Computed values

Within r2SCAN meta-GGA, AlSiP [P3m1] is found to have a reciprocal of the direction-averaged inverse hole effective mass of 0.297 m₀.

Within r2SCAN meta-GGA, Sc4InGaS2 [P-6m2] (1 + 1 superlattice) is found to have a cell volume per atom of 20.2 Å³ per atom.